DFT results

| crystal | system | theory | remark | result |
|---|---|---|---|---|
| amorphous InGaZnO4 | Ga atom (neighbours O at 1.90, 1.90, 1.96, 2.00 and 2.01 Å; nearest metal In at 3.12 Å), sample 4, generated by quenching, no defect introduced | r²SCAN | not checked against measurements; a learned potential made the glass | initial-state ΔBE(Ga 1s) vs. the Ga mean in the defect-free film -0.09 eV |
| free pair of neutral magnesium and molybdenum atoms | lowest state found, a positive value means Mo is the positive end of the dipole | scalar-relativistic r2SCAN | - | dipole moment μ at an interatomic distance of 0.5 Å 1.66 D; dipole moment μ at an interatomic distance of 0.6 Å 2.98 D; dipole moment μ at an interatomic distance of 0.7 Å 3.02 D; dipole moment μ at an interatomic distance of 0.8 Å 3.18 D; dipole moment μ at an interatomic distance of 0.9 Å 0.92 D; dipole moment μ at an interatomic distance of 1 Å 0.62 D |